Computed values

Within GGA-PBEsol, tetragonal WNbO5 (I4mm) (under an applied pressure of 4.5 GPa) is found to have a ΔV/V of -3.148 %.